Simulation summary

| Formula | System | Functional | Remark | s-orbital spin population in the atom's PAW sphere [electrons] | Atomic p spin population (PAW sphere) [electrons] | Local d spin magnetization in the PAW sphere [electrons] |
|---|---|---|---|---|---|---|
| InGaZnO4 (amorphous, low density, 4.75 g/cm³) | In atom (neighbours O at 2.12, 2.15, 2.17, 2.20 and 2.23 Å; nearest metal Zn at 3.17 Å; 4.34 Å from the defect) at interstitial H (charge 0; as H on metal; nearest metals Zn at 1.7 Å, Ga at 2.0 Å, Zn at 3.3 Å, Zn at 3.7 Å and In at 3.7 Å) | LAK on r2SCAN geometries | a learned potential made the glass; the structure isn't a minimum in HSE06; this form is never the stable one in HSE06 | -0.002 | -0.001 | 0.000 |